| formula | symmetry | case | theory | remark | result |
|---|---|---|---|---|---|
| (0001)-oriented LaF3 surface | - | top La atom (originally bonded to 9 F) carrying 2 Cl (the surface has 2 F fewer), 1.33 nm² supercell | r2SCAN+rVV10 | - | atomic charge of La from Bader analysis 2.35 e; overall QTAIM (Bader) charge of the ligands -1.48 e; outward relaxation of the La atom 0.02 Å; bond length from the La atom to its nearest bonded surface atom 2.41 Å; remaining surface coordination of the La atom, ligands excluded 7 |
| interstitial hydrogen in amorphous InGaZnO4 quenched at 270 K/ps | - | simulation cell of 168 atoms, sample ID 2 | HISS | a learned potential made the glass; the activation energy is too high, to judge by measurements | percolation threshold energy for long-range hopping above the most stable site, charge state +1 1.39 eV |
| the reaction CH3N(CH)CHCHN(CH2)CH2* → CH3N(C)CHCHN(CH2)CH2* + H* on Ni-terminated δ-Ni2Si(100) (axes b < a < c) | - | - | r2SCAN+rVV10//rev-vdW-DF2 | not checked against measurements | reaction energy relative to isolated adsorbed species, without coadsorbate interactions 0.39 eV |
| the gas-phase reaction Ni(CO)3 → Ni(CO)2 + CO | - | - | r2SCAN-D4//PBE0-D3(BJ) | this method missed its lab check | BDE at 298 K 167.1 kJ mol⁻¹ |
| clean Rh(111) | - | Cl atom (bonded to Al, and to Rh of the surface) of intact adsorbed AlMe2Cl, adsorbed at a surface density of 1.01 × 10¹⁴ per cm² | r2SCAN ΔSCF on r2SCAN+rVV10 geometries | not checked against measurements; partly dissociated, with a bond stretched by over 18%; at best metastable, as a reacted form is lower | core-level Cl 2p3/2 binding-energy shift (relative to Cl bonded to Al in gaseous AlMe2Cl, after adding the adsorbate-free surface's work function) -1.70 eV; initial-state part of the Cl 2p3/2 shift (relative to Cl bonded to Al in gaseous AlMe2Cl, after adding the adsorbate-free surface's work function) 1.32 eV; final-state (screening) part of the Cl 2p3/2 shift (relative to Cl bonded to Al in gaseous AlMe2Cl, after adding the adsorbate-free surface's work function) -3.02 eV |
| N vacancy near the Si3N4/polar-Al0.25Ga0.75N interfaces | - | 5.0 Å into the amorphous Si3N4 from interface 1, the metal face, (0001), of Al0.25Ga0.75N against Si3N4, total charge +2, reaction: H in the N vacancy → the vacancy + H on a nearby anion | r2SCAN | one path at one site in one model; may include a change elsewhere in the stack; only H's modes are counted; not checked against measurements | ZPE correction to Ea,fwd with ordinary hydrogen (protium) -0.084 eV; zero-point energy contribution to the forward reaction barrier for deuterium -0.060 eV; change in reverse barrier height due to zero-point energy, H case -0.169 eV; zero-point contribution to the barrier of the back reaction with deuterium -0.119 eV; ZPE correction to ΔE_rxn with ordinary hydrogen (protium) 0.084 eV; ZPE correction to the reaction energy (D) 0.060 eV |
| amorphous In-Ga-Zn oxide (In:Ga:Zn = 1:4:1) | - | O atom (bonded to 2 In and 1 Ga at 1.83 to 2.09 Å), defect-free, quenched sample 2 | HSE06 on r2SCAN geometries | such values missed their lab check; a learned potential made the glass | oxygen-17 quadrupolar coupling C_Q 5.56 MHz |
| α-cristobalite SiO2(101) with 4.9 Q³ silanols/nm² | - | surface O atom (bonded to H, and to Si of the adsorbate; accepting an H bond from O, donating an H bond to O; 0.9 Å above the adsorbate-free surface's top heavy atom) beside reacted SiH2 (turned into H3OSi (with OH from the slab, on Si)), adsorbed at a surface density of 0.61 × 10¹⁴ per cm² | r2SCAN ΔSCF on r2SCAN+rVV10 geometries | its lab check passed, but had no case like this; other products may be lower | EB(O 1s) (adsorbate-free surface E_vac = 0, calibrated to one experimental line) 538.17 eV; oxygen 1s core-electron binding energy shift (ΔCEBE) from the same level in the substrate 0.20 eV; initial-state O 1s chemical shift referenced to the substrate signal 0.01 eV; final-state (screening) contribution to the O 1s binding energy shift from the substrate line 0.19 eV |
| W(110) with a terrace F coverage of 0.9 nm⁻² | - | etch step *WOF3 + *F → WOF4(g) (the W is an adatom, and takes F from the terrace), 1.13 nm² supercell | r2SCAN+rVV10 | not checked against measurements; a higher saddle may lie on the way | ΔE‡ 0.88 eV; energy barrier of the back reaction from the adsorbed products 0.16 eV; maximum energy climb along the path through desorption, from any state to a later one 4.06 eV |
| coherent, periodic (111) multilayer of perovskite-phase SrTiO3 and LaAlO3 | - | period of 2 + 2 cation planes, relaxed to zero stress, space group P1, axes apc ≤ bpc ≤ cpc | PBEsol | not checked against measurements; functionals give different space groups; the cell is polar, so this may be a frozen ferroelectric's response; omits the quantum motion that keeps real SrTiO3 non-polar | P_ionic from formal oxidation states 4.6 μC/cm² |
| reaction Al(N(CH3)2)(MeCp)* → Al(N(CH3)2)* + (MeCp)* on Al/Sc-terminated Al3Sc(111) | - | - | rev-vdW-DF2 | this method puts whole depositions too far uphill | reaction energy relative to isolated adsorbed species, without coadsorbate interactions -0.25 eV |
| a free-standing (011) film of 8 cation layers cut from monoclinic (P21/c) ZrO2 | - | with 3 HCl taken up on each face per 38 Å² cell | LDA on r2SCAN+rVV10 geometries | not checked against measurements; sensitive to the arrangement of H | absolute difference in E_vac between the top and bottom surfaces 0.00 eV |
| Ag(111) slab, initially bare, with I surface coverage of 4.6 atoms per square nanometre | - | reaction I(g) → I(surface), 0.86 nm² supercell | rev-vdW-DF2//r2SCAN+rVV10 | r2SCAN+rVV10 missed its lab check | avg. reaction energy, zero to current coverage -2.68 eV |
| hydroxylated m-HfO2(-111) with terminal and bridging OH coverages of 2.3 and 2.3 nm⁻² | - | N atom (bonded to H and 2 C, and to Hf of the surface; donating an H bond to O) of intact adsorbed HNMe2, adsorbed at a surface density of 0.76 × 10¹⁴ per cm² | HSE06 ΔSCF on r2SCAN+rVV10 geometries | its lab check passed, but had no case like this | EB(N 1s) (adsorbate-free surface E_vac = 0, calibrated to one experimental line) 404.65 eV |
| gaseous SbH2(iPr) | - | name: dihydrido(isopropyl)antimony | CCSD(T)//ωB97X-D3(BJ) | not checked against measurements; the ion is at best metastable | adiabatic electron affinity (AEA) -0.62 eV; vertical electron detachment energy of the anion 0.44 eV |
| clean Mo(110) | - | reaction Mo(PhEt)2 → Mo(PhEt)* + PhEt* (Mo(PhEt)2 = bis(ethylbenzene)molybdenum) at a full inhibitor layer of butanethiol (bound by BuSH → C4H9S* + ½ H2; 5.9 per nm²), surface cell area 1.54 nm², p = 10 Pa | transition-state theory on r2SCAN+rVV10 | not checked against measurements; a structure isn't fully relaxed; a surface atom is drawn up, over an unknown barrier; from a constrained structure, not a true saddle; the final products' energy is unknown; the top may be a constrained point on the way into the layer; with estimated vibrations | log10 of the net turnover frequency in s⁻¹ at 150 °C, neglecting competing reactions -109.0; log10 of the net turnover frequency in s⁻¹ at 250 °C, neglecting competing reactions -88.6; log10 of the net turnover frequency in s⁻¹ at 350 °C, neglecting competing reactions -74.7 |
| amorphous GaZnO_x (Ga/Zn = 2/1) | - | O atom (bonded to 2 Ga and 1 Zn; 2.68 Å from the defect) at interstitial H (charge -1; as H on metal; nearest metals Zn at 1.6 Å, Zn at 1.7 Å, Zn at 2.4 Å, Zn at 2.8 Å and Ga at 3.5 Å) | LAK on r2SCAN geometries | such values missed their lab check; a learned potential made the glass; usually not the lowest form at this charge; includes a lasting rearrangement of the glass | oxygen-17 quadrupolar coupling C_Q 3.78 MHz |
| GaF2⁺ + H + 2e⁻ channel in electron ionization of gaseous GaHF2 | - | - | r2SCAN-D4//ωB97X-D3(BJ) | not checked against measurements | thermodynamic energy threshold E_thr at 0 K 12.66 eV |
| the reaction TaCl3* → TaCl2* + Cl* on N-terminated ε-TaN(10-11) | - | - | r2SCAN+rVV10//rev-vdW-DF2 | the same calculation in rev-vdW-DF2 missed its lab check | activation energy from the adsorbed reactant 0.28 eV; apparent activation energy relative to the gas-phase reactant -5.60 eV |
| HfSiO4 | I41/amd | F on O's site, charge 0, spin 1/2, about Cs symmetry, nucleus: Si with 4 O at 1.64 to 1.66 Å and 1 Si at 2.66 Å, 2.66 Å from the atom with the most spin | DD-PBE0 on HSE06 geometries | this charge is never the stable one; the isotropic part lacks core polarization | isotropic hyperfine interaction with the ²⁹Si nucleus 1.04 MHz; axial component b of the ²⁹Si hyperfine tensor (A∥ = a + 2b) -7.32 MHz |
| stack of Si3N4 on the polar faces of GaN | - | interface 2, between N-face (000-1) GaN and Si3N4 | HISS | one small model of the interface; the same calculation in HSE06 missed its lab check | valence band offset, E_VBM(GaN) − E_VBM(a-Si3N4) -0.22 eV; conduction band step going from GaN up to amorphous Si3N4 1.44 eV |
| CCCCC* dissociation into CCCC* and C* on the Ru/Si-terminated (110) surface of CsCl-type RuSi | - | - | harmonic transition-state theory on rev-vdW-DF2 | this method missed its lab check on barriers; the surface itself rearranges | lg(k_rev/s⁻¹) at 300 °C, site-normalised, unit coverages 1.0 |
| otherwise H-terminated Si(001)-(2×1) with rebonded SB steps | - | reaction SiF4(g) → SiF3* + F* (dissociative adsorption) at two neighbouring rebonded atoms at a step's foot (bare Si and bare Si), 4.73 nm² supercell | r2SCAN+rVV10 | - | TS distance between the two Si atoms that become bonded 2.55 Å; transition-state interatomic distance of the F–Si bond made in the reaction 2.48 Å; TS bond length of the Si–F bond that is cleaved 1.66 Å; lower bound on ν‡ (imaginary mode, absolute value) 66 cm^-1 |
| clean Ru(0001) | - | reaction Hf(OtBu)4 → C16H35HfO4* + H* (by C-H scission; Hf(OtBu)4 = tetrakis(tert-butoxo)hafnium) at a full inhibitor layer of butylphosphonic acid (bound by BuPO3H2 → PC4H10O3* + ½ H2; 5.7 per nm²), less one molecule per cell,, surface cell area 1.57 nm², p = 10 Pa | transition-state theory on rev-vdW-DF2//r2SCAN+rVV10 | not checked against measurements; from a constrained structure, not a true saddle; the final products' energy is unknown; the reference layer relaxed to a lower form; with estimated vibrations | log10 of the net turnover frequency in s⁻¹ at 150 °C, neglecting competing reactions -47.5; log10 of the net turnover frequency in s⁻¹ at 250 °C, neglecting competing reactions -39.5; log10 of the net turnover frequency in s⁻¹ at 350 °C, neglecting competing reactions -34.1 |